Computed values

HSE predicts that Cl at the S position (ClS) in Ag4 K2 S3 (C2/m) (site 4i at 0.35 0 0.46) has a charge-state transition level (0/+) referenced to the VBM of 0.86 eV and a donor ionization energy (0/+) of 0.02 eV.